compound  symmetry  system  method  remark  result
Y atom dissolved interstitially in amorphous WSi$_{2}$  -  largest interstitial voids as initial sites, relaxed, arithmetic mean over sites  r²SCAN  not checked against measurements; a learned potential made the glass  E$_{sol}$ (ref. bulk Y) -1.15 eV
trisilylamine adsorbed on β-Si3N4(0001) with 6.0 OH and 6.0 NH per nm²  -  coverage 0.67 × 10¹⁴ cm⁻², molecular state  rev-vdW-DF2//r2SCAN+rVV10  not checked against measurements; the surface is metastable, as it has a lower form  E$_{ad}$ (negative values indicate attraction to the surface) -0.48 eV
gas-phase dissociative ionization e⁻ + S(NEt2)2 → S(NEt2) + NEt2⁺ (rearranged) + 2 e⁻  -  -  B2GP-PLYP-D3(BJ)//ωB97X-D3(BJ)  not checked against measurements  thermodynamic threshold energy at 0 K 6.98 eV
interstitial Cl in amorphous In-Zn-O with an In/Zn atomic ratio of 1/2  -  mean across sites  HISS  a learned potential made the glass; not checked against measurements; a lower hop is often missed; one hop doesn't show how mobile it is; the sites that gave a value needn't be typical  minimum single-hop activation energy for Cl migration, q = -1 1.02 eV
otherwise hydrogen-terminated Ge(001) 2x1 surface  -  reaction SiHCl3(g) → SiCl3* + H* (dissociative adsorption; SiCl3 goes to the Sn atom and H to the Ge atom) at the two atoms of one dimer (bare Ge and bare Sn), slab model with a 2.56 nm² lateral cell  HSE06-D3(BJ)//r2SCAN+rVV10  not checked against measurements  E$_{ads}$ before reaction (negative = bound) -0.62 eV; overall reaction energy, from the separated reactants to the product -1.73 eV
NiSi$_{2}$ (nickel disilicide)  Fm$\bar{3}$m  tungsten at the nickel position (WNi), element-rich limits at μ$_{i}$ = μ$_{i}$(pure element) or where a vacancy formation energy reaches zero, other compounds neglected  optB86b-vdW on r2SCAN geometries  not checked against measurements  W impurity formation energy in the Ni-rich limit, referenced to bulk W 2.12 eV; W impurity formation energy in the Si-rich limit, referenced to bulk W 1.14 eV
diamond cubic Si  Fd-3m  Bi on Si's site next to Pt on Si's site, net spin 1 μB at charge 0 and 0 μB at charge -1, in a metastable form at charge -1  HSE06  the spin is unsure  (0/-1) thermodynamic transition level above the valence band edge 0.87 eV; (0/-1) thermodynamic transition level below the conduction band edge 0.27 eV
one Rh ad-atom on Rh(111), θ_S = 1/4  -  -  transition-state theory on PBEsol  not checked against measurements; the search for paths was incomplete; the added element's arrangement is assumed; the prefactor is assumed, and may be tenfold off  surface-diffusion hop rate per path, lowest-barrier direction, 25 °C 610 s⁻¹; surface-diffusion hop rate per path, lowest-barrier direction, 100 °C 79000 s⁻¹; surface-diffusion hop rate per path, lowest-barrier direction, 250 °C 2.2e+07 s⁻¹; surface-diffusion hop rate per path, lowest-barrier direction, 400 °C 5.2e+08 s⁻¹